First-principles data

formula  case  functional  shortest C(adsorbate)-Hf(surface) bond length [Å]  shortest H(adsorbate)-Hf(surface) bond length [Å]  shortest B(adsorbate)-O(surface) bond length [Å]  largest change in B–C bond distance upon adsorption [Å]  largest change in C–H bond distance upon adsorption [Å]
BMe3 adsorbed on hydroxylated monoclinic HfO2(-111), with 2.3 terminal OH and 2.3 bridging OH per nm²  molecular adsorption, coverage 0.76 nm⁻²  r2SCAN+rVV10  2.90  2.34  1.64  0.057  0.014